First-principles data

compound	space group	theory	result
ordered CaZnGe0.5Si0.5	P-6m2	DFT (r2SCAN)	C11 162 GPa; C12 30.1 GPa; C13 27.6 GPa; C33 70.3 GPa; C44 39.8 GPa
Pt3Te2	C2/c	DFT (r2SCAN)	C44 36.2 GPa; C55 51.5 GPa; C66 56.3 GPa; C15 11.4 GPa; C25 -3.7 GPa; C35 17.2 GPa
CaMgAu	P4/nmm	DFT (r2SCAN)	C11 69.8 GPa; C12 40.5 GPa; C13 41.2 GPa; C33 80.2 GPa; C44 25.1 GPa; C66 26.7 GPa
Y2NbCo2	Immm	DFT (r2SCAN)	C44 27.2 GPa; C55 41.2 GPa; C66 47.2 GPa
Er2Mo3O10(SeO3)2·H2O	P21/m	DFT (r2SCAN)	C46 1.8 GPa
GeSi	Pmma	DFT (r2SCAN)	C11 177 GPa; C12 24.7 GPa; C13 52.0 GPa; C22 177 GPa; C23 52.8 GPa; C33 147 GPa
Ca2CoReO6	P21/c	r2SCAN+U	C46 -0.5 GPa
SnSeS	C2/m	r2SCAN+rVV10	C44 45.5 GPa; C55 11.5 GPa; C66 8.4 GPa; C15 0.2 GPa; C25 -0.6 GPa; C35 -20.0 GPa